Simulation summary

* an extra H atom in amorphous Ru72B28, in one cell, at the highest saddle of the easiest endless path, with nearby atoms Ru 1.71, Ru 1.74, Ru 1.76, B 1.93 Å away: r²SCAN (remark: a learned potential made the glass) ν_imag of H, frozen host, lowest of three modes 146 cm^-1, rigid-host ν_vib(H) for the middle of the three modes 1320 cm^-1, vibration frequency of the stiffest of the three hydrogen modes in a static host 1616 cm^-1
* single H atom inserted into amorphous Ti42C17N41, in one cell, at the highest saddle of the easiest endless path, with nearby atoms C 1.11, Ti 1.81, C 1.85 Å away: r²SCAN (remark: a learned potential made the glass) ν_imag of H, frozen host, lowest of three modes 207 cm^-1, rigid-host ν_vib(H) for the middle of the three modes 1511 cm^-1, vibration frequency of the stiffest of the three hydrogen modes in a static host 2752 cm^-1